DFT results

Formula & Symmetry & Case & Theory & Average volume per atom [Å^3/atom] \\
\hline
PbClI & #2 & - & DFT-LDA & 32.8 \\
Rb2LiAlF6 & P-3m1 & - & DFT (PBEsol) & 14.7 \\
HfWS2Te2 & P3m1 & - & rVV10 & 24.8 \\
Cs4ZnSb2 & #166 & - & DFT-LDA & 47.0 \\
Ag2HgGeTe4 & #82 & (001) biaxial strain, ε = +1.5% & MACE-MPA-0 (machine-learned potential) & 33.9 \\
NbCo2Cu & #225 & (001) biaxial strain, ε = -1.5% & PET-OMAD-S (machine-learned potential) & 12.1 \\
LiNbIrTl & F-43m & - & DFT-LDA & 15.6 \\
ordered In0.2Ga0.8P0.4As0.6 & #160 & under 2 GPa pressure & r2SCAN meta-GGA & 22.2 \\
ordered HgSi0.25Ge0.75Te & #156 & - & PET-OMat-S (machine-learned potential) & 29.6 \\
BaSeBr & #71 & under uniaxial strain of -4.5% in the [010] direction & DFT-LDA & 33.4 \\
NaSbTe2 & #166 & - & r2SCAN meta-GGA & 31.7 \\
LuFeNO & #123 & - & r2SCAN+rVV10 & 11.7 \\
NiCu4 & I4/m & - & r2SCAN+rVV10 & 11.0 \\
Fr2MnCl6 & Fm-3m & - & HISS & 32.3 \\
ordered BiPTe2I1.5Br0.5 & #8 & - & HSE06+D3(BJ) & 31.6 \\
zinc blende Si0.5Ge0.5 & - & (111) biaxial strain, ε = +3.6% & WC & 22.7 \\
HfZr2Rh6Ga3 & #71 & - & SevenNet-0 (machine-learned potential) & 15.9 \\
AgCuBr6 & #149 & - & HSE06 hybrid DFT & 25.8 \\
ordered Hg0.5Zn0.5Se0.5S0.5 & #9 & - & HSE06 hybrid DFT & 24.3 \\
AgAlSiS4 & I-4 & +1% biaxial strain in the (001) plane & DFT-LDA & 20.7 \\
Au3Cu5 & #65 & - & HSE06 hybrid DFT & 14.2 \\
ordered Ga0.75Al0.25As0.5Sb0.5 & #25 & - & DFT-LDA & 25.0 \\
Ba2ZnGa & #123 & - & r2SCAN meta-GGA & 34.0 \\
Ba2Ag3Ga & #25 & - & AM05 & 27.9 \\